{"compound": "amorphous InGaZnO4 generated with a cooling rate of 3 K/ps", "system": "O atom (bonded to 3 Ga; 3.06 Å from the defect) at an O vacancy (charge 0; the missing O was bonded to 2 In and 1 Zn; nearest metals Zn at 1.6 Å, In at 1.9 Å, In at 1.9 Å, Ga at 3.3 Å and Zn at 3.6 Å)", "method": "r²SCAN", "remark": "such values missed their lab check; a learned potential made the glass", "¹⁷O quadrupole coupling constant (C_Q) [MHz]": 4.90, "quadrupole asymmetry parameter η": 0.31}
{"compound": "amorphous In-Ga-Zn oxide (In:Ga:Zn = 5:1:3)", "system": "O atom (bonded to 3 In; 3.09 Å from the defect) at interstitial H (charge +1; as a hydroxyl; nearest metals In at 2.5 Å, In at 2.5 Å, In at 3.0 Å, In at 3.0 Å and In at 3.0 Å)", "method": "r²SCAN", "remark": "such values missed their lab check; a learned potential made the glass", "¹⁷O quadrupole coupling constant (C_Q) [MHz]": 6.32, "quadrupole asymmetry parameter η": 0.46}
{"compound": "a-In–Ga–Zn–O with cation ratio In:Ga:Zn = 3:1:2", "system": "O atom (bonded to 4 In at 2.05 to 2.56 Å), quenched structure 3, no defects", "method": "r²SCAN with semicore states", "remark": "such values missed their lab check; a learned potential made the glass", "¹⁷O quadrupole coupling constant (C_Q) [MHz]": -2.72}
{"compound": "a-In–Ga–Zn–O with cation ratio In:Ga:Zn = 2:1:1", "system": "O atom (bonded to 2 In and 1 Zn at 2.06 to 2.18 Å), quenched structure 2, no defects", "method": "r²SCAN with semicore states", "remark": "such values missed their lab check; a learned potential made the glass", "¹⁷O quadrupole coupling constant (C_Q) [MHz]": 2.10}
{"compound": "a-In–Ga–Zn–O with cation ratio In:Ga:Zn = 1:3:2", "system": "O atom (bonded to 1 Ga and 3 Zn; to 1 Ga and 2 Zn without the defect; 2.70 Å from the defect) at an O vacancy holding one H (charge +1; as H on metal; the missing O was bonded to 1 In, 1 Ga and 1 Zn; nearest metals Zn at 1.7 Å, Ga at 2.0 Å, In at 2.6 Å, Ga at 3.1 Å and Ga at 3.2 Å)", "method": "LAK on r²SCAN geometries", "remark": "such values missed their lab check; a learned potential made the glass; the sign means little, as η is near 1", "¹⁷O quadrupole coupling constant (C_Q) [MHz]": 3.38}
{"compound": "a-Ga-Zn-O (cation ratio Ga:Zn = 1:5)", "system": "O atom (bonded to 4 Zn; 3.16 Å from the defect) at an O vacancy holding two H (charge 0; as two H on metals; the missing O was bonded to 4 Zn; nearest metals Zn at 1.7 Å, Zn at 1.8 Å, Zn at 2.8 Å, Zn at 2.9 Å and Zn at 3.7 Å)", "method": "HSE06 on r²SCAN geometries", "remark": "such values missed their lab check; a learned potential made the glass", "¹⁷O quadrupole coupling constant (C_Q) [MHz]": -2.85}
{"compound": "a-In–Ga–Zn–O with cation ratio In:Ga:Zn = 2:1:3", "system": "O atom (bonded to 2 In and 1 Ga at 1.82 to 2.29 Å), quenched structure 2, no defects", "method": "LAK on r²SCAN geometries", "remark": "such values missed their lab check; a learned potential made the glass", "¹⁷O quadrupole coupling constant (C_Q) [MHz]": 4.64}
{"compound": "a-In–Ga–Zn–O with cation ratio In:Ga:Zn = 4:2:3", "system": "O atom (bonded to 1 In, 1 Ga and 1 Zn; 2.68 Å from the defect) at interstitial H (charge -1; as H on metal; nearest metals Zn at 1.6 Å, In at 2.1 Å, In at 2.9 Å, In at 3.0 Å and In at 3.1 Å)", "method": "HSE06 on r²SCAN geometries", "remark": "such values missed their lab check; a learned potential made the glass; usually not the lowest form at this charge", "¹⁷O quadrupole coupling constant (C_Q) [MHz]": 4.85}
{"compound": "amorphous In-Zn oxide (In:Zn = 1:2)", "system": "O atom (bonded to 2 In and 2 Zn; 3.90 Å from the defect) at interstitial H (charge +1; as a hydroxyl; nearest metals Zn at 2.4 Å, Zn at 2.6 Å, Zn at 2.6 Å, Zn at 2.6 Å and Zn at 2.7 Å)", "method": "LAK on r²SCAN geometries", "remark": "such values missed their lab check; a learned potential made the glass; the structure isn't a minimum in HSE06", "¹⁷O quadrupole coupling constant (C_Q) [MHz]": 2.05}
{"compound": "a-In–Ga–Zn–O with cation ratio In:Ga:Zn = 1:1:4", "system": "O atom (bonded to 2 In and 1 Zn; 3.64 Å from the defect) at an O vacancy (charge +2; the missing O was bonded to 1 In, 1 Ga and 1 Zn; nearest metals In at 2.2 Å, Zn at 2.3 Å, Ga at 2.8 Å, Zn at 3.1 Å and Zn at 3.4 Å)", "method": "HSE06 on r²SCAN geometries", "remark": "such values missed their lab check; a learned potential made the glass", "¹⁷O quadrupole coupling constant (C_Q) [MHz]": 5.15}
{"compound": "a-In–Ga–Zn–O with cation ratio In:Ga:Zn = 2:3:1", "system": "O atom (bonded to 1 In, 2 Ga and 1 Zn; 3.75 Å from the defect) at interstitial H (charge -1; as H on metal; nearest metals Zn at 1.6 Å, Ga at 2.6 Å, Ga at 2.7 Å, Ga at 3.1 Å and Ga at 3.1 Å)", "method": "HSE06 on r²SCAN geometries", "remark": "such values missed their lab check; a learned potential made the glass; usually not the lowest form at this charge; the sign means little, as η is near 1", "¹⁷O quadrupole coupling constant (C_Q) [MHz]": -3.46}
{"compound": "amorphous In-Ga-Zn oxide (In:Ga:Zn = 1:2:1)", "system": "O atom (bonded to 1 Ga and 2 Zn; 3.89 Å from the defect) at interstitial H (charge -1; as a hydroxyl; nearest metals Ga at 2.3 Å, Zn at 2.3 Å, In at 2.6 Å, Ga at 2.8 Å and Ga at 3.0 Å)", "method": "LAK on r²SCAN geometries", "remark": "such values missed their lab check; a learned potential made the glass; it may ionize in a larger cell; metals trap two of the electrons, and in HSE06 such forms are almost never as stable as charge +1", "¹⁷O quadrupole coupling constant (C_Q) [MHz]": 4.91}
{"compound": "a-In–Ga–Zn–O with cation ratio In:Ga:Zn = 5:1:6", "system": "O atom (bonded to 2 In and 2 Zn; 3.02 Å from the defect) at an O vacancy (charge +2; the missing O was bonded to 2 In and 2 Zn; nearest metals Zn at 2.3 Å, In at 2.4 Å, Zn at 2.5 Å, In at 2.6 Å and Zn at 3.0 Å)", "method": "HSE06 on r²SCAN geometries", "remark": "such values missed their lab check; a learned potential made the glass", "¹⁷O quadrupole coupling constant (C_Q) [MHz]": 2.01}
{"compound": "amorphous In2O3", "system": "O atom (bonded to 4 In at 2.13 to 2.37 Å), defect-free, quenched sample 2", "method": "r²SCAN with semicore states", "remark": "such values missed their lab check; a learned potential made the glass", "¹⁷O quadrupole coupling constant (C_Q) [MHz]": 1.11}
{"compound": "amorphous In-Ga-Zn oxide (In:Ga:Zn = 1:3:6)", "system": "O atom (bonded to 3 Zn; 3.76 Å from the defect) at interstitial H (charge -1; as H on metal; nearest metals Ga at 1.6 Å, Zn at 2.1 Å, In at 2.7 Å, Zn at 3.2 Å and Ga at 3.3 Å)", "method": "LAK on r²SCAN geometries", "remark": "such values missed their lab check; a learned potential made the glass; usually not the lowest form at this charge; includes a lasting rearrangement of the glass", "¹⁷O quadrupole coupling constant (C_Q) [MHz]": 2.88}
{"compound": "a-In–Ga–Zn–O with cation ratio In:Ga:Zn = 10:1:1", "system": "O atom (bonded to 3 In at 2.10 to 2.15 Å) (the higher in coupling of 2 such), quenched structure 2, no defects", "method": "HSE06 on r²SCAN geometries", "remark": "such values missed their lab check; a learned potential made the glass", "¹⁷O quadrupole coupling constant (C_Q) [MHz]": 5.23}
{"compound": "a-Ga-Zn-O (cation ratio Ga:Zn = 5:1)", "system": "O atom (bonded to 3 Ga at 1.88 to 1.92 Å), quenched structure 1, no defects", "method": "r²SCAN", "remark": "such values missed their lab check; a learned potential made the glass", "¹⁷O quadrupole coupling constant (C_Q) [MHz]": 5.57, "quadrupole asymmetry parameter η": 0.81}
{"compound": "amorphous In-Ga oxide (In:Ga = 1:5)", "system": "O atom (bonded to 3 Ga at 1.88 to 1.91 Å), defect-free, quenched sample 2", "method": "r²SCAN", "remark": "such values missed their lab check; a learned potential made the glass", "¹⁷O quadrupole coupling constant (C_Q) [MHz]": 6.45, "quadrupole asymmetry parameter η": 0.19}
{"compound": "a-In-Ga-O (cation ratio In:Ga = 3:1)", "system": "O atom (bonded to 3 In; 2.79 Å from the defect) at an O vacancy holding two H (charge +2; as one H on metal and a hydroxyl; the missing O was bonded to 2 In and 2 Ga; nearest metals Ga at 2.0 Å, In at 2.2 Å, Ga at 2.2 Å, In at 2.7 Å and Ga at 3.4 Å)", "method": "r²SCAN", "remark": "such values missed their lab check; a learned potential made the glass", "¹⁷O quadrupole coupling constant (C_Q) [MHz]": 5.28, "quadrupole asymmetry parameter η": 0.37}
{"compound": "a-In–Ga–Zn–O with cation ratio In:Ga:Zn = 2:1:2", "system": "O atom (bonded to 2 In, 1 Ga and 1 Zn; 2.90 Å from the defect) at an O vacancy holding two H (charge +2; as one H on metal and a hydroxyl; the missing O was bonded to 2 In, 1 Ga and 1 Zn; nearest metals Zn at 1.9 Å, In at 2.2 Å, Ga at 2.4 Å, In at 2.6 Å and Zn at 3.2 Å)", "method": "HSE06 on r²SCAN geometries", "remark": "such values missed their lab check; a learned potential made the glass", "¹⁷O quadrupole coupling constant (C_Q) [MHz]": -1.89}
{"compound": "a-In-Zn-O (cation ratio In:Zn = 1:3)", "system": "O atom (bonded to 4 Zn; 3.22 Å from the defect) at an O vacancy (charge 0; the missing O was bonded to 1 In and 3 Zn; nearest metals Zn at 1.4 Å, Zn at 1.8 Å, In at 2.0 Å, Zn at 2.5 Å and Zn at 3.1 Å)", "method": "r²SCAN", "remark": "such values missed their lab check; a learned potential made the glass; the structure isn't a minimum in HSE06", "¹⁷O quadrupole coupling constant (C_Q) [MHz]": -1.48, "quadrupole asymmetry parameter η": 0.84}
{"compound": "a-In–Ga–Zn–O with cation ratio In:Ga:Zn = 2:2:1", "system": "O atom (bonded to 2 In and 2 Zn; 3.36 Å from the defect) at interstitial H (charge +1; as a hydroxyl; nearest metals Ga at 2.5 Å, Zn at 2.6 Å, In at 2.8 Å, In at 2.8 Å and In at 3.0 Å)", "method": "r²SCAN", "remark": "such values missed their lab check; a learned potential made the glass", "¹⁷O quadrupole coupling constant (C_Q) [MHz]": 3.35, "quadrupole asymmetry parameter η": 0.58}
{"compound": "a-In-Zn-O (cation ratio In:Zn = 1:1)", "system": "O atom (neighbours Zn at 1.93 Å (which has 4 O), Zn at 1.98 Å (3 O), In at 2.18 Å (5 O), In at 2.44 Å (5 O); 2.83 Å from the defect) at an O vacancy holding two H (charge 0; as two H on metals; the missing O was bonded to 2 In and 1 Zn; nearest metals Zn at 1.9 Å, In at 2.0 Å, In at 2.1 Å, In at 3.1 Å and In at 3.4 Å)", "method": "r²SCAN", "remark": "such values missed their lab check; a learned potential made the glass; includes a lasting rearrangement of the glass", "¹⁷O quadrupole coupling constant (C_Q) [MHz]": 2.02, "quadrupole asymmetry parameter η": 0.68}